Calculated properties

Within HSE06, orthorhombic Ag₂Cd₅In₄Se₁₂ (silver cadmium indium selenide) (space group I222) is found to have a calculated band gap of 1.38 eV.